First-principles data

C₈H₁₃BaCoNO₁₀ in No. 2; r²SCAN+U+rVV10; energy above the ground-state hull 107 meV per atom; density ρ 2.53 g/cm^3
BaSrAuBi in No. 216; r²SCAN+rVV10; energy above the ground-state hull 44 meV per atom; cohesive energy 3.62 eV atom⁻¹; density ρ 7.87 g/cm^3; DFT+SOC formation energy -0.964 eV atom⁻¹